Calculations on one V atom on free-standing pristine monolayer 1T-HfS2 (at the transition state for passing through) with r²SCAN+rVV10 (remark: the saddle is unconfirmed; an electronic state is unsure) yield a vertical distance from the sheet midplane of 0.09 angstrom, a Bader partial charge of vanadium of 1.04 e, a m_Hirshfeld(V) of 1.77 μB, a N↑ − N↓ of 3 μB, a shortest V–S distance d_min of 2.42 angstrom and a shortest V–Hf distance d_min of 2.57 angstrom.
With HSE06-D3(BJ)//r²SCAN+rVV10, we obtain for a full inhibitor layer of (dimethylamino)trimethylsilane (bound by SiMe3(NMe2) + H* → SiC3H9* + C2H7N) on non-crystalline SiO₂ with 4.1 surface OH groups per square nanometer (supercell area 1.45 nm², surface density 2.8 molecules per nm²) (remark: r2SCAN+rVV10 missed its lab check on layers' densities and losses; one patch of a glass that a learned potential made; the slab has a lower form) an average energy change of the reaction per molecule of -0.95 eV and a ΔE for re-adding the most weakly bound molecule to the layer of -0.68 eV.
Calculations on the band of the symmetric N-H stretch of NH2 bonded to two Mo (one mode per cell) at the reacting site after the step NH3 → NH2* + H* (NH3 dissociates at a bond to H) on pristine Mo(110) slab (1.1 nm² surface cell) with r²SCAN+rVV10 (remark: not checked against measurements; the product may have lower forms) yield a surface-normal component of the infrared intensity per cell of 5.2 km/mol.
Calculations on the ligand exchange reaction [Sn(OH)₆]²⁻ + Cl⁻ + H⁺ → [SnCl(OH)₅]²⁻ + H₂O in water with DLPNO-CCSD(T)/CBS//B3LYP-D4 plus ωB97M-V/SMD solvation with no outer waters and a literature proton hydration energy (remark: not checked against measurements, and ωB97M-V/SMD's mean absolute error on binding constants is 8.1 log units) yield a logarithmic equilibrium constant log K at 25 °C of 15.6.
With r²SCAN + Kubo-Greenwood on PBEsol geometries, we obtain for Cu randomly substituted for Al in monoclinic CuAl (C2/m, No. 12) (3.0 defects per 100 lattice sites, i.e. 6% of the Al sublattice, static lattice, directionally averaged) (remark: not checked against measurements; may be somewhat high, as the method gives the perfect crystal a resistivity too) an electrical resistivity in the T → 0 limit of 6.7 μΩ·cm and a ρ_res/c (c = defect concentration) of 2.2 μΩ cm per % of sites.
With r2SCAN, we obtain for zinc- and silicon-codoped wurtzite Al₀.₆₇Sc₀.₃₃N, with 8.33% and 8.33% of cation sites occupied, respectively (0 GPa, Al₂₄Sc₁₆Si₄Zn₄N₄₈ quasirandom supercell, single configuration) (remark: the same calculation in r2SCAN+rVV10 missed its lab check) an εxx^∞ (x ⊥ c) of 5.12 and a high-frequency dielectric constant parallel to the c axis of 5.37.
Calculations on wurtzite ZnO with Mg on 8.33% of the cation sites (stress-free, one quasi-random Zn44Mg4O48 cell, uniform polarization reversal through the layered hexagonal structure) with r²SCAN+rVV10 (remark: not checked against measurements) yield a polarization switching barrier of 92.0 meV per formula unit and an energy of the polarization-reversed state with respect to the starting state, for a fixed dopant arrangement of 0.0 meV per formula unit.
Calculations on the reaction Ru(tmm)(CO)* → Ru(tmm)* + CO* on Ru(10-11) (tmm: trimethylenemethane) with optB88-vdW//rev-vdW-DF2 (remark: this method puts whole depositions too far uphill) yield a ΔEr (each adsorbed species calculated separately) of -0.09 eV.
Calculations on the reaction GeH4(g) → GeH3* + H* (dissociative adsorption) at two bonded surface atoms (bare Ge and bare Ge) on otherwise H-covered Ge(110) (1.36 nm² cell) with rev-vdW-DF2//r²SCAN+rVV10 (remark: r2SCAN+rVV10 missed its lab check on barriers) yield a barrier height referenced to the adsorbed state of 0.89 eV, a relative energy of the transition state (zero = separated reactants) of 0.62 eV, a reverse reaction barrier of 1.97 eV and an overall barrier height, largest energy difference between any state and a later, higher one of 0.89 eV.
Calculations on an In atom (bonded to 4 O and 1 H; to 5 O without the defect; 2.17 Å from the defect) at an O vacancy holding one H (charge +1; as H on metal; the missing O was bonded to 4 In; nearest metals In at 2.1 Å, In at 2.2 Å, In at 2.8 Å, Zn at 3.2 Å and In at 3.2 Å) in amorphous indium-zinc oxide (1:1 In:Zn) with HSE06 on r²SCAN geometries (remark: such values missed their lab check, which had only other elements; a learned potential made the glass; includes a lasting rearrangement of the glass; the sign means little, as η is near 1) yield a ¹¹⁵In NMR quadrupolar coupling parameter C_Q of 213 MHz.
With r2SCAN, we obtain for a Zn atom (bonded to 4 O; 3.33 Å from the defect) at an O vacancy (charge 0; the missing O was bonded to 2 In, 1 Ga and 1 Zn; nearest metals Ga at 1.4 Å, In at 2.0 Å, Zn at 2.5 Å, In at 2.7 Å and Zn at 3.2 Å) in amorphous InGaZnO4 (remark: such values missed their lab check; a learned potential made the glass) a ⁶⁷Zn C_Q of 19.6 MHz and an electric field gradient asymmetry parameter of 0.22.
With binary-encounter-Bethe (BEB) theory on Hartree-Fock orbitals with an ωB97M-V threshold, we obtain for gaseous AuCl(NH3) (name: amminechlorogold) (remark: not checked against measurements; Hartree-Fock's electronic state may differ from DFT's) a total electron-impact ionization cross section at the peak of 13.2 Å² and a position of the maximum in the electron ionisation cross-section of 72 eV.
With HSE06 on r²SCAN geometries, we obtain for an In atom (neighbours O at 2.08, 2.17, 2.24, 2.30 and 2.62 Å; H at 1.81 Å; nearest metal In at 3.21 Å; 1.81 Å from the defect) at an O vacancy holding one H (charge +1; as H on metal; the missing O was bonded to 4 In; nearest metals In at 2.0 Å, In at 2.5 Å, In at 2.6 Å, In at 3.0 Å and In at 3.7 Å) in glassy In₂O₃ (remark: such values missed their lab check, which had only other elements; a learned potential made the glass) a ¹¹⁵In NMR quadrupolar coupling parameter C_Q of 285 MHz and an electric field gradient asymmetry parameter of 0.66.
Calculations on the band of the antisymmetric B-H stretch of BH2 bonded to Si (one mode per cell) at the reacting site after the step BH3(g) → BH2* + H* (at the two atoms of one dimer (bare Si and bare Si)) on clean Si(001)-2×1 (2.4 nm² cell) with r²SCAN+rVV10 (remark: not checked against measurements; this method's intensities are noisy on Si and Ge, and weak ones by twofold or more; the product may have lower forms) yield a surface-normal component of the infrared intensity per cell of 0.1 km/mol.
With transition-state theory on r²SCAN+rVV10, we obtain for the reaction MoO2Cl2 → MoO2Cl* + Cl* at a full inhibitor layer of butylphosphonic acid (bound by BuPO3H2 → PC4H10O3* + ½ H2; 5.6 per nm²), less one molecule per cell, on clean TiN (100) facet (at a gas pressure of 10 Pa, in a 1.78 nm² simulation cell) (remark: not checked against measurements; the adsorbed precursor is ionized, so this holds only at about one per cell; the product can fall back, so it assumes a further step that takes 1 s; with estimated vibrations) a log10 of the net rate per site in s⁻¹ at 250 °C, ignoring competing reactions of -11.9, a log10 of the net rate per site in s⁻¹ at 400 °C, ignoring competing reactions of -12.4 and a log10 of the net rate per site in s⁻¹ at 550 °C, ignoring competing reactions of -12.7.
Calculations on an O atom (bonded to 1 Zn at 1.99 Å and 2 Hf at 1.99 to 2.14 Å; at the interface) in a stack of a-HfO₂/a-InGa₃Zn₂O₈ stack with HSE06 ΔSCF (remark: atoms' shifts narrowly missed their lab check; one small model of the interface) yield a ΔBE(O 1s) vs. the amorphous InGa₃Zn₂O₈ interior mean of -0.85 eV.